* AlCu₂RhTi₂ (I4/mmm): r²SCAN calculated bandgap energy 0.00 eV
* F₈LaSr₂ (Immm): r2SCAN+SOC calculated bandgap energy 0.00 eV
* Ca4Pt4SiGe3 (R3): r²SCAN calculated bandgap energy 0.00 eV
* CuMoNi₃Ru₃ (Pmm2): vdW-DF2 calculated bandgap energy 0.00 eV
* AsBiCu₆Te₈ (Amm2): PBEsol calculated bandgap energy 0.00 eV
* Cr8N (P42/mnm), (100) surface, 4.1 Å film: HSE12 calculated bandgap energy 0.00 eV
* (001) C₂MoU surface (Pnma), thickness t = 16.5 Å: HISS calculated bandgap energy 0.00 eV
* Cd4ZnSe2Te3 (R3m), (11-20) surface, 8.8 Å film: r²SCAN calculated bandgap energy 1.81 eV
* Cu2SiTe3 (Fdd2), (010) surface, 6.2 Å film: PBEsol calculated bandgap energy 0.00 eV
* Mo4ReS8Se2 (Cm), sheet, 2 layers: HSE03 calculated bandgap energy 0.00 eV
* RhYZn, slab cut parallel to the (10-10) plane, film thickness ~12 Å, plane indexed on the ordered lattice, Co replacing the outermost Rh atoms: optB88-vdW calculated bandgap energy 0.00 eV
* Br₂Sr₂Te (R-3m), 2D form, 1 monolayer: rVV10 calculated bandgap energy 2.81 eV
* Mo₄NiW (P-1): HISS calculated bandgap energy 0.00 eV
* (001) Mo₆VW₅ surface (Immm), thickness t = 13.3 Å: HSE06 calculated bandgap energy 0.00 eV
* HfGeSi2O8 (Cmm2): HISS calculated bandgap energy 5.76 eV
* InAl4PSb4 (I-4): HSE06 calculated bandgap energy 1.78 eV